Calculated properties

Compound & System & Theory & Remark & C_Q (e²qQ/h) of ¹⁷O [MHz] \\
\hline
low-density a-InGaZnO$_{4}$ (ρ = 5.24 g/cm³) & O atom (bonded to 2 In and 1 Ga; 3.34 Å from the defect) at an O vacancy holding one H (charge +1; as H on metal; the missing O was bonded to 1 In and 2 Zn; nearest metals In at 1.9 Å, Zn at 2.2 Å, Zn at 2.3 Å, Zn at 3.3 Å and In at 4.1 Å) & HSE06 on r2SCAN geometries & such values missed their lab check; a learned potential made the glass; includes a lasting rearrangement of the glass & 3.73 \\